Computed values

crystal	space group	system	method	calculated band gap [eV]
triclinic C<sub>14</sub>H<sub>12</sub>O<sub>8</sub>S<sub>4</sub>	P-1, no. 2	(001) biaxial strain, ε = +2%	HSE06+D3	1.83
orthorhombic W<sub>2</sub>MoCo<sub>3</sub>	Pmm2, no. 25	at p = 6 GPa	HSE06 hybrid DFT	0.00
monoclinic Au<sub>2</sub>Co<sub>2</sub>TeO<sub>6</sub>	C2/m, no. 12	(010) biaxial strain, ε = +4.5%	LDA+U	0.00
rhombohedral USrO<sub>4</sub>	-	-	DD-RSH-CAM	4.71
Ce2Ir3PdSi4	P-4m2	-	HSE06 hybrid DFT	0.00
cubic Sr<sub>2</sub>ZrTaO<sub>6</sub>	Fm-3m, no. 225	-1.5% [110] uniaxial strain	r2SCAN+SOC	0.00
tetragonal MnCo<sub>2</sub>Ga<sub>3</sub>	P4/mmm, no. 123	at p = 8 GPa	DFT (PBEsol)	0.00
monoclinic Cs<sub>2</sub>PdIClBr<sub>2</sub>	Pm, no. 6	-	HSE06 hybrid DFT	2.58